rhombohedral ZnInGaO4 (R3m, No. 160), N_{i}
functional: r2SCAN with HSE06 band edges
remark: a lower state may be missing; the host's gap may be too narrow
charge-state transition level (+/0) referenced to the VBM: 2.21 eV
charge-state transition level (+/0) under the CBM: 0.82 eV